Cs2 F6 In1 Li1 (P-3m1) | HSE | lattice constant a: 6.405 Å | cell length c: 5.388 Å | ρ: 4.351 g/cm3 | mean nearest-neighbour (NN) spacing: 2.297 Å | shortest Cs–X distance (X in the first shell): 3.188 Å | maximum distance from Cs to its first-shell neighbors: 3.228 Å
In2 La4 O1 (I4/mmm) | BLYP | V/N: 31.8 Å³ per atom
Cl2 H1 K1 (I4/mcm) | r²SCAN | V/N: 23.5 Å³ per atom
CrB-type YGe, +1.6% biaxial strain in the (001) plane | HSE (remark: without LO-TO splitting) | top zone-centre optical mode: 205 cm⁻¹